Computed values

| compound | space group | case | theory | remark | substitutional energy [eV] |
|---|---|---|---|---|---|
| Ga4PSb3 | #160 | Si_{Sb} defect (site 2 of 3), sublattice concentration 1/12 | r2SCAN+SOC | doubtful: it includes the strain energy of another functional's geometry | 0.63 |
| V3Mo2Pd | #123 | Fe_{V} defect (next to 4 Mo, 4 Pd and 6 V), sublattice concentration 1/12 | r²SCAN | doubtful: the cells may be in different spin or electronic states, so their differences needn't come from the stated change | 0.16 |